Computed values

formula; system; method; N-Al distance at the transition state (a bond that the reaction forms) [Å]; H-N distance at the transition state (a bond that the reaction forms) [Å]; N-H distance at the transition state (a bond that the reaction breaks) [Å]; lower bound on the transition state's imaginary frequency [cm-1]
clean AlN(10-10); "reaction N2H4(g) → N2H3* + H* (dissociative adsorption; N2H3 goes to the Al atom and H to the N atom) at two bonded surface atoms (bare Al and bare N), 1.23 nm² cell"; r2SCAN+rVV10; 2.00; 1.48; 1.24; 1255